Ga4Al4N7As (Cm, monoclinic), neutral Ga vacancy (V_Ga) (site 1 of 4), 32-atom supercell, referenced to the pure elements by r²SCAN (remark: doubtful: a missing or small moment may come from starting with too little spin, or none) => formation enthalpy 0.32 eV